When AlHMe2 adsorbed on hydroxylated anatase TiO2(001), with 4.7 terminal OH per nm² (coverage 0.78 per nm², reacted: split into AlCH3 (on O) and CH4 (unbound), 1 Al-H and 1 Al-C bonds opened and 1 C-H bond formed) is calculated with RPBE-D3//r²SCAN+rVV10 (remark: not checked against measurements; electrons probably enter the slab's conduction band, so it's sensitive to the cell and method; the real surface's reconstruction is left out; counts from the monomer, though the vapour can be largely dimers; other products may be lower), the adsorption energy of the reacted state relative to the gas-phase molecule (negative if exothermic) is -2.57 eV.
When SiH3N(CH3)2/Mo(110) (clean surface) (coverage 0.89 per nm², reacted: split into SiC2H6N (on Mo) and 3 × H (on Mo), 3 Si-H bonds opened) is calculated with r²SCAN+rVV10 (remark: this method missed its lab check; other products may be lower), the adsorption energy of the reacted state relative to the gas-phase molecule (negative if exothermic) is -4.09 eV.
We ran rev-vdW-DF2//r²SCAN+rVV10 on bis(N,N'-diisopropylacetamidinato)magnesium adsorbed on α-cristobalite SiO2(101) with 4.9 single silanols per nm² (coverage 0.61 per nm², reacted: MgC16H36N4 (with H2 from the surface, on O), 2 Mg-N bonds opened) (remark: the same calculation in r2SCAN+rVV10 missed its lab check; other products may be lower) and found that its adsorption energy of the reacted state relative to the gas-phase molecule (negative if exothermic) is -3.32 eV.
When NH3 adsorbed on chlorinated α-Al2O3(0001), with 5.1 terminal Cl and 5.1 bridging OH per nm² (coverage 0.73 per nm², reacted: NH4 (with H from the surface, unbound)) is calculated with RPBE-D3//r²SCAN+rVV10 (remark: not checked against measurements; other products may be lower), the adsorption energy of the reacted state relative to the gas-phase molecule (negative if exothermic) is -1.57 eV.